DFT results

Compound & Symmetry & Theory & Remark & Energy per atom referenced to the Amm2 atomic arrangement [meV per atom] \\
\hline
BaSrZr2O6 & P4/mmm & r²SCAN+rVV10 & doubtful: it includes the strain energy of another functional's geometry & 1.028 \\